Simulation summary

Task: estimate the DFT (r2SCAN) result for the (112̄0) CsYCdBr₆ surface [P312] (7.2 Å film).
Answer: surface energy per unit area 0.13 J m⁻²

Q: What does SevenNet-0 (machine-learned potential) give for the (101) Ti₂Co₂In surface [P4/mbm] (10.7 Å film)?
A: The surface energy per unit area is 1.50 J m⁻².

Q: What does r2SCAN+SOC give for the (100) Ti₂Pt₂Pd surface [P4/mbm] (10.9 Å film) (remark: doubtful: it includes the strain energy of another functional's geometry)?
A: The surface energy per unit area is 2.30 J m⁻².

Q: What does EAM (force field) give for the (001) Ta₆W₅Al surface [Immm] (6.8 Å film)?
A: The surface energy per unit area is 2.33 J m⁻².

Q: What does DFT (r2SCAN) give for the (110) Fe₂Ir surface [C2/m] (10.5 Å film)?
A: The surface energy per unit area is 2.79 J m⁻².

Task: estimate the hybrid DFT (HSE06) result for the (10-10) surface of VCu2 [P6/mmm] (7.2 Å film) (remark: doubtful: it includes the strain energy of another functional's geometry).
Answer: surface energy per unit area 2.35 J m⁻²

Q: What does r2SCAN-L give for the (110) MoCo₃Al₂ surface [P4/mmm] (7.7 Å film) (remark: doubtful: it includes the strain energy of another functional's geometry)?
A: The surface energy per unit area is 2.52 J m⁻².

Q: What does MS1 give for the (010) SnTiO₃ surface [P2₁/m] (3.7 Å film) (remark: doubtful: it includes the strain energy of another functional's geometry)?
A: The surface energy per unit area is 0.34 J m⁻².

Task: estimate the DFT (PBEsol) result for the (10-11) surface of Li4BaBi2 [R-3m] (12.4 Å film).
Answer: surface energy per unit area 0.45 J m⁻²

Task: estimate the r2SCAN+rVV10 result for a (100)-oriented surface of Na₂CrO₄ (sodium chromate) [I4̄2m] (13.8 Å film).
Answer: surface energy per unit area 0.36 J m⁻²

Task: estimate the HSE12s result for the (010) surface of Ru2Co2NiAl5 [Amm2] (8.1 Å film) (remark: doubtful: it includes the strain energy of another functional's geometry).
Answer: surface energy per unit area 1.92 J m⁻²

Task: estimate the MACE-MPA-0 (machine-learned potential) result for the (110) PdCu₄Zn₅ surface [P4/mmm] (8.3 Å film) (remark: doubtful: the cells may differ in a second way, such as a distortion that only some of them made, so their differences needn't come from the stated change).
Answer: surface energy per unit area 1.01 J m⁻²

Task: estimate the DFT-LDA result for the (001) HfCoGe surface [Pnma] (3.6 Å film) (remark: doubtful: it includes the strain energy of another functional's geometry).
Answer: surface energy per unit area 2.51 J m⁻²

Task: estimate the r2SCAN+rVV10 result for the (110) Ni₄Si surface [I4/m] (7.7 Å film).
Answer: surface energy per unit area 3.01 J m⁻²

Task: estimate the DFT (PBEsol) result for the (010) InAl₂AsSb₂ surface [Imm2] (12.9 Å film).
Answer: surface energy per unit area 0.62 J m⁻²

Q: What does hybrid DFT (HSE06) give for the (311) fluorite calcium fluoride surface (11.5 Å film)?
A: The surface energy per unit area is 0.99 J m⁻².
As measured, CaF2 (Fm-3m) has a surface energy of 0.45 J/m² (experimental).

Task: estimate the rMS-RPBEl result for the (010) surface of PtAg [Pmmn] (9.4 Å film) (remark: doubtful: it includes the strain energy of another functional's geometry).
Answer: surface energy per unit area 1.00 J m⁻²

Q: What does DFT (r2SCAN) give for the (100) surface of SrNbO3 [Pnma] (11.3 Å film)?
A: The surface energy per unit area is 1.44 J m⁻².

Task: estimate the DFT (PBEsol) result for the (001) Sc₅S₂ surface [C2/c] (15.5 Å film).
Answer: surface energy per unit area 1.36 J m⁻²

Task: estimate the DFT (PBEsol) result for the (100) LaSnO surface [P4/nmm] (4.0 Å film).
Answer: surface energy per unit area 0.76 J m⁻²

Q: What does DFT-LDA give for the (110) MgZrNi₂Bi₂ surface [I4̄2d] (8.7 Å film) (remark: doubtful: it includes the strain energy of another functional's geometry)?
A: The surface energy per unit area is 1.38 J m⁻².

Task: estimate the PET-OMat-S (machine-learned potential) result for the (11-20) surface of KCrS2 [P-3m1] (5.4 Å film).
Answer: surface energy per unit area 0.50 J m⁻²

Q: What does DFT-LDA give for the (001) surface of Sc2CoSiGe [C2/m] (8.3 Å film) (remark: doubtful: it includes the strain energy of another functional's geometry)?
A: The surface energy per unit area is 1.55 J m⁻².

Task: estimate the DFT (r2SCAN) result for the (0001) surface of Ti2TaMo2 [R-3m] (4.6 Å film).
Answer: surface energy per unit area 2.33 J m⁻²